Calculated properties

HISS gives a near-interface N vacancy with incorporated O in the Si3N4/Si(001) stack (2.1 Å into the amorphous Si3N4 from interface 1) (remark: one site in one model; includes a wider rearrangement of the stack; the defect moves or rebonds away from this site; not checked against measurements) a binding energy (positive if bound) relative to a free O atom (charge -1 before and after) of 9.87 eV and a binding energy (positive if bound) relative to a free O atom (Fermi level at the CBM of Si) of 9.58 eV.
HISS gives a Ge dangling bond (backed by two Ge and one O) with added O near the interface of GeO2 on Ge(001) (0.8 Å into the Ge from interface 1) (remark: one site in one model; the site was built around H, so may be tight; a lower structure may be missing; the passivant also bonds to other atoms; its depth differs with its charge; not checked against measurements) a binding energy (positive if bound) relative to a free O atom (charge -1 before and after) of 4.99 eV, a binding energy (positive if bound) relative to a free O atom (Fermi level at mid-gap of Ge) of 4.94 eV and a binding energy (positive if bound) relative to a free O atom (Fermi level at the CBM of Ge) of 4.99 eV.
HISS predicts that a Si dangling bond (backed by two Si and one O) with added O near the interface of HfO2/SiO2 on Si(001) (0.6 Å into the Si from interface 1, the upper (001) face of Si against SiO2) (remark: one site in one model; the site was built around H, so may be tight; a lower structure may be missing; the passivant also bonds to other atoms; not checked against measurements) has a binding energy (positive if bound) relative to a free O atom (charge -1 before and after) of 6.77 eV and a binding energy (positive if bound) relative to a free O atom (Fermi level at the CBM of Si) of 6.49 eV.